DFT results

2H-SiC in P63mc, (10-10) surface, 8.0 Å film, hydrogen-capped by PBE+rVV10L → ionisation energy 5.00 eV